First-principles data

When Cs2SSr2Te2 in C2/m is calculated with HSE06, the atomic volume is 47.3 Å³/atom.
When intermetallic Sr2Au3ZnGa4 in P-4m2 is calculated with r²SCAN, the unit cell dimension a is 4.454 angstrom and the lattice constant c is 10.62 angstrom.
When Ag2BaGeS4 in I222 is calculated with PET-OMat-S (machine-learned potential), the formation energy per atom is -0.79 eV per atom.
We ran r²SCAN+D3(BJ) on a neutral S-on-Se antisite (SSe) (site 1 of 5) in Hf3S5Se5Zr2 in P3m1 (cell size N_atoms = 45) and found that its mean outward relaxation of the nearest neighbours around the defect is -0.035 angstrom and its max. displacement of host atoms is 0.036 angstrom.
We ran r²SCAN on intermetallic YbAgIn2 in Cmcm and found that its bulk modulus B0 is 60 GPa.
When intermetallic Co2Ag in P-3m1 is calculated with HISS, the calculated E_gap is 0.00 eV.
When BCrO4 in I-4 is calculated with MS1, the calculated E_gap is 0.70 eV.
We ran MACE-MPA-0 (machine-learned potential) on a neutral Sr-on-Ag antisite in Ba2SrAg2 in P4/mbm (30-atom cell, from the pure elements) and found that its defect formation energy is 1.53 eV.
We ran r²SCAN+SOC on a neutral Zn-on-Sb antisite (site 2 of 3) in Y2ZnSb4 in P-4m2 (28-atom cell) and found that its density of electronic states g(E) within roughly 0.4 eV on either side of the Fermi level is 0.284 states/eV per atom.
We ran r²SCAN on Pb substituting for In (site 2 of 2) in In2Al2BAs5 in R3m (1 in 8) and found that its unit cell dimension a is 4.034 angstrom, its lattice constant c is 50.13 angstrom, its mean dopant–neighbour distance over the 4 closest atoms is 2.713 angstrom and its volumetric strain based on volume per atom is 1.009 %.
We ran MACE-MPA-0+D3(BJ) (machine-learned potential) on Al at the Ga position (AlGa) in BrGaS in Pmn21 (1 in every 8 substituted) and found that its substitution energy E_sub is -0.94 eV.
When a neutral In interstitial (In_i) in intermetallic MgAu6In in P-6m2 (cell size N_atoms = 24) is calculated with HSEsol, the density of electronic states g(E) within roughly 0.4 eV on either side of the Fermi level is 0.209 states/eV per atom.
We ran PBEsol on As at the Se position (AsSe) (site 1 of 3) in magnesium cadmium selenide (Mg2Cd3Se5) in I-4m2 (1 in every 25 substituted) and found that its calculated widest gap in the density of states around EF is 1.015 eV and its calculated HOMO-LUMO energy gap ΔEHL is 0.000 eV.
We ran PBEsol on a neutral missing Ta atom (VTa) in intermetallic TaFe2Al in P4/mmm (32-atom cell, chemical potentials of the pure elements) and found that its defect formation energy is 4.39 eV.
When Ca at the Mo position (CaMo) in 2H-molybdenum diselenide (12.5% Ca doping) is calculated with PBEsol+SOC (remark: doubtful: the moment doesn't fit the electron count, so bands are partly filled on this k-mesh), the calculated HOMO-LUMO energy gap ΔEHL is 0.000 eV.
We ran PBEsol on a neutral missing Se atom (VSe) (site 3 of 3) in barium selenide (Ba2Se3) in Cmc21 (30-atom supercell, Se-rich conditions) and found that its defect formation energy is 0.58 eV.